Computed values

compound & space group & system & functional & remark & result \\
\hline
monoclinic ZrO$_{2}$ & - & ($\mathrm{H_{i}}$–$\mathrm{O_{i}}$) defect complex, charge 0, spin 1/2, about C1 symmetry, nucleus: Zr with 8 O at 2.06 to 2.36 Å, 4.26 Å from the atom with the most spin & PBEsol on HSE06 geometries & this charge is never the stable one & C$_{Q}$(⁹¹Zr) -28.9 MHz; net unpaired spin inside the atomic Voronoi polyhedron 0.012 electrons \\
ordered Hf$_{0.5}$Zr$_{0.5}$O$_{2}$ & Pc, no. 7 & $\mathrm{Ti_{Hf}}$, polar orthorhombic phase, Hf and Zr in alternate (001) planes, charge +1, spin 1/2, about C1 symmetry, nucleus: Zr with 7 O at 2.03 to 2.29 Å, 2.29 Å from the atom with the most spin & r²SCAN on HSE06 geometries & not checked against measurements; a lower, rearranged state exists & C$_{Q}$(⁹¹Zr) -36.5 MHz \\